Calculated properties

Formula; Space group; measured; Theory; Result
2H-molybdenum disulfide; No. 194; thermal conductivity 50 W/(m K) (multilayer, approximate); Boltzmann equation in r²SCAN+rVV10; "coherence fraction κC/(κP + κC) at 300 K from r2SCAN BTE calculations 0.06 %; κL,max/κL,min at 300 K (r2SCAN, BTE) 23.06; lowest directional κL at 300 K (r2SCAN, phonon BTE) 4.34 W/(m·K); average phonon broadening relative to mode frequency at 300 K from the BTE with the r2SCAN functional 0.19 %; average lattice thermal conductivity at 300 K (r2SCAN+rVV10) 68.2 W/(m·K)"
trigonal Sr₂CaTi₃Pd₆Sb₆; No. 156; -; Boltzmann equation in r²SCAN; "coherence fraction κC/(κP + κC) at 300 K from r2SCAN BTE calculations 3.00 %; average phonon broadening relative to mode frequency at 300 K from the BTE with the r2SCAN functional 1.20 %"
Zr3GeO8; I-42m; -; Boltzmann equation in r²SCAN; "coherence fraction κC/(κP + κC) at 300 K from r2SCAN BTE calculations 11.00 %; κL,max/κL,min at 300 K (r2SCAN, BTE) 1.27; lowest directional κL at 300 K (r2SCAN, phonon BTE) 3.82 W/(m·K); average phonon broadening relative to mode frequency at 300 K from the BTE with the r2SCAN functional 2.30 %; orientation-averaged phonon thermal conductivity at 300 K from r²SCAN Boltzmann transport calculations 4.52 W/(m·K)"
cubic Eu₂FeH₆; No. 225; -; Boltzmann equation in r²SCAN; "coherence fraction κC/(κP + κC) at 300 K from r2SCAN BTE calculations 1.00 %; κL,max/κL,min at 300 K (r2SCAN, BTE) 1.00; mode-averaged phonon linewidth normalized by frequency at 300 K with the r2SCAN meta-GGA 2.3 %"
monoclinic NiPd₃O₈; No. 12; -; Boltzmann equation in r²SCAN; "coherence fraction κC/(κP + κC) at 300 K from r2SCAN BTE calculations 0.00 %; κL,max/κL,min at 300 K (r2SCAN, BTE) 1.48; lowest directional κL at 300 K (r2SCAN, phonon BTE) 45.71 W/(m·K); average phonon broadening relative to mode frequency at 300 K from the BTE with the r2SCAN functional 0.40 %; mean phonon thermal conductivity at 300 K calculated with the r2SCAN functional 54.5 W/(m·K)"
orthorhombic Li₂CuVS₄; No. 16; -; Boltzmann equation in r²SCAN; "coherence fraction κC/(κP + κC) at 300 K from r2SCAN BTE calculations 3.44 %; lattice thermal conductivity anisotropy κ_max/κ_min at 300 K (r2SCAN) 4.8; lattice thermal conductivity along the least conductive direction at 300 K (r2SCAN) 1.99 W/(m·K); mode-averaged phonon linewidth normalized by frequency at 300 K with the r2SCAN meta-GGA 2.6 %; orientation-averaged phonon thermal conductivity at 300 K from r²SCAN Boltzmann transport calculations 4.53 W/(m·K)"
tetragonal ZnCo₃S₄; No. 115; -; Boltzmann equation in r²SCAN; "coherence fraction κC/(κP + κC) at 300 K from r2SCAN BTE calculations 0.39 %; average phonon broadening relative to mode frequency at 300 K from the BTE with the r2SCAN functional 1.10 %"
tetragonal AgMg₂AlS₄; No. 121; -; Boltzmann equation in r²SCAN; "coherence fraction κC/(κP + κC) at 300 K from r2SCAN BTE calculations 4.62 %; κL,max/κL,min at 300 K (r2SCAN, BTE) 1.06; lowest directional κL at 300 K (r2SCAN, phonon BTE) 3.61 W/(m·K); average phonon broadening relative to mode frequency at 300 K from the BTE with the r2SCAN functional 2.15 %; mean phonon thermal conductivity at 300 K calculated with the r2SCAN functional 3.7 W/(m·K)"
monoclinic Cu₂CdSnSe₂S₂; No. 5; -; Boltzmann equation in r²SCAN; "coherence fraction κC/(κP + κC) at 300 K from r2SCAN BTE calculations 2.18 %; κL,max/κL,min at 300 K (r2SCAN, BTE) 1.16; lowest directional κL at 300 K (r2SCAN, phonon BTE) 3.92 W/(m·K); mode-averaged phonon linewidth normalized by frequency at 300 K with the r2SCAN meta-GGA 3.6 %; orientation-averaged phonon thermal conductivity at 300 K from r²SCAN Boltzmann transport calculations 4.22 W/(m·K)"
tetragonal garnet calcium metagermanate; -; -; Boltzmann equation in r²SCAN; "coherence fraction κC/(κP + κC) at 300 K from r2SCAN BTE calculations 17.42 %; average phonon broadening relative to mode frequency at 300 K from the BTE with the r2SCAN functional 1.42 %"
cubic Zn₃BeSe₄; No. 215; -; Boltzmann equation in r²SCAN; "coherence fraction κC/(κP + κC) at 300 K from r2SCAN BTE calculations 0.95 %; κL,max/κL,min at 300 K (r2SCAN, BTE) 1.00; lattice thermal conductivity along the least conductive direction at 300 K (r2SCAN) 16.0 W/(m·K); average phonon broadening relative to mode frequency at 300 K from the BTE with the r2SCAN functional 0.67 %; orientation-averaged phonon thermal conductivity at 300 K from r²SCAN Boltzmann transport calculations 15.97 W/(m·K)"
orthorhombic Cs₂Hg₂ZnSnSb₄; No. 31; -; Boltzmann equation in r²SCAN; "coherence fraction κC/(κP + κC) at 300 K from r2SCAN BTE calculations 15.61 %; average phonon broadening relative to mode frequency at 300 K from the BTE with the r2SCAN functional 3.53 %"